{"formula": "InGaSe2", "sg": "I222", "xc": "DFT (PBE)", "ΔHf [eV per atom]": -0.44}
{"formula": "Pt2Bi3Sb", "sg": "P21", "xc": "DFT (PBEsol)", "ΔHf [eV per atom]": -0.30}